{"formula": "Pt solute atom at the [001] symmetric tilt Σ5 (310) grain boundary in face-centred cubic Cu", "case": "A = 0.81 nm² per solute", "xc": "r2SCAN", "remark": "not checked against measurements", "FS segregation energy with the solute in its most stable site on either fracture surface, substitutional site in bulk Cu as zero (negative = bound) [eV]": -0.09}